{"compound": "an adlayer of AlCl on Mo(110)", "system": "1.12 nm² cell", "method": "r2SCAN+rVV10//rev-vdW-DF2", "remark": "not checked against measurements", "mean energy of adsorption per adsorbed species at 13.4 nm⁻² (more negative = stronger binding, zero = unbound) [eV]": -2.74}
{"compound": "reaction Ir(MeCp)(cod)* + O* → Ir(cod)* + cyclo[C(CH3)(O)CHCHCHCH]* on Ir(111)", "system": "cod: 1,5-cyclooctadiene", "method": "RPBE//rev-vdW-DF2", "remark": "the path may rise further; only an estimate, as no saddle converged", "activation energy relative to the separately adsorbed reactants [eV]": 1.32}
{"compound": "SiF₂I₂ on Si-terminated h-MoSi₂(101̄1)", "method": "rev-vdW-DF2", "remark": "this method missed its lab check on binding energies", "Gibbs adsorption energy within the harmonic approximation at 200 °C and 10 Pa [eV]": 0.77, "Gibbs adsorption energy within the harmonic approximation at 300 °C and 10 Pa [eV]": 1.03, "Gibbs adsorption energy within the harmonic approximation at 400 °C and 10 Pa [eV]": 1.28}
{"compound": "rocksalt-structured MgO", "system": "I4/mmm phase under (001) epitaxial strain to match TiN", "method": "r2SCAN+rVV10", "remark": "not checked against measurements; functionals give different space groups", "proportion of the valence band edge derived from oxygen states": 0.98, "fraction of O character at the bottom of the conduction band": 0.51, "fraction of Mg character at the bottom of the conduction band": 0.49}
{"compound": "HfO₂:(Sc,F) in the polar Pca2₁ phase, 3.12% cation-site Sc and 1.56% anion-site F", "system": "zero pressure, single Hf₃₁ScO₆₃F SQS realization, uniform (no nucleation or domain walls) switching through the tetragonal phase", "method": "r2SCAN+rVV10", "remark": "not checked against measurements", "polarization reversal barrier [meV per formula unit]": 86.3, "energy of the switched state relative to the initial state, with the dopant sites unchanged [meV per formula unit]": 3.6, "ferroelectric polarization P_s along c, half of the total reversal 2P_s [μC cm⁻²]": 52.6}
{"compound": "gaseous ZrEt", "system": "name: ethylzirconium", "method": "B2GP-PLYP-D3(BJ)//ωB97X-D3(BJ)", "remark": "not checked against measurements; spin-contaminated", "anion vertical electron detachment energy (VEDE) [eV]": 0.63}
{"compound": "HfO₂:(Y,Nb) in the polar Pca2₁ phase, on 6.25% and 6.25% of cation sites respectively", "system": "(001) film, biaxial strain ε = 0%, one quasi-random cation arrangement in a Hf₂₈Y₂Nb₂O₆₄ cell", "method": "DFT-LDA", "remark": "not checked against measurements", "average clamped static dielectric constant": 22.2, "static dielectric constant normal to the film at fixed strain": 22.0, "average ion-clamped dielectric constant ε_∞": 5.25, "static relative permittivity ε_r along the long axis a at constant strain": 19.9, "constant-strain static dielectric constant, b-axis component": 24.7, "static dielectric constant along the polar c axis at fixed strain": 22.0}
{"compound": "non-crystalline HfO₂ with 6.7 surface OH groups per square nanometer", "system": "reaction OH* + Hthd → thd* + H2O (Hthd = 2,2,6,6-tetramethyl-3,5-heptanedione (enol)), 2.39 nm² supercell, gas pressure 10 Pa", "method": "transition-state theory on ωB97M-V//r2SCAN+rVV10", "remark": "r2SCAN+rVV10 missed its lab check on sticking probabilities; no saddle was found; one patch of a glass that a learned potential made; other bonds change too; with estimated vibrations", "log10 of the net rate per site in s⁻¹ at 150 °C, for this reaction in the absence of competing ones": 4.0, "log10 of the net rate per site in s⁻¹ at 250 °C, for this reaction in the absence of competing ones": 4.2, "log10 of the net rate per site in s⁻¹ at 350 °C, for this reaction in the absence of competing ones": 4.2, "log10 of the net rate per site in s⁻¹ at 450 °C, for this reaction in the absence of competing ones": 4.2}
{"compound": "lone C ad-atom on W(100)", "method": "transition-state theory on RPBE with r2SCAN+rVV10's prefactor", "remark": "the same calculation in r2SCAN+rVV10 missed its lab check on barriers", "single-path hopping rate in the most favourable direction at 25 °C [s⁻¹]": 3.7e-16, "single-path hopping rate in the most favourable direction at 100 °C [s⁻¹]": 2e-10, "single-path hopping rate in the most favourable direction at 250 °C [s⁻¹]": 0.00067, "single-path hopping rate in the most favourable direction at 400 °C [s⁻¹]": 2.8}
{"compound": "gas-phase dissociative ionization e⁻ + WF5(NHtBu) → WF4(NHtBu)⁺ + F + 2 e⁻", "method": "ωB97M-V//ωB97X-D3(BJ)", "remark": "not checked against measurements", "minimum energy thermochemically required for the reaction at 0 K [eV]": 12.22}
{"compound": "amorphous SiO₂ surface carrying 4.1 × 10¹⁴ OH/cm²", "system": "band of the antisymmetric Si-O stretch of O bonded to two Si (mixed with the Si-O stretch of OH bonded to Si; the lower in wavenumber of 2 such; one mode per cell) at the reacting site after the step O-H* + O-SiMe2(NMe2)* → (O)2SiMe2* + HNMe2 (earlier: SiMe2(NMe2)2 binds at O-H and loses NMe2 as HNMe2), 1.5 nm² per periodic cell", "method": "rev-vdW-DF2", "remark": "one small patch, and a learned potential made the glass; the product may have lower forms", "mean internuclear distance r of the bonds taking part in the stretch [Å]": 1.663}
{"compound": "Al3Sc", "space_group": "Pm-3m", "system": "Ni on Sc's site at the coherent twin boundary on (111), a mirror twin", "method": "PBEsol on rescaled r2SCAN geometries (VASP)", "remark": "not checked against measurements; the reference site may not be converged; a lower structure may be missing", "E_seg at the site nearest the fault plane, negative for binding [eV]": -0.120, "minimum segregation energy among sites near the fault, negative if attractive [eV]": -0.222}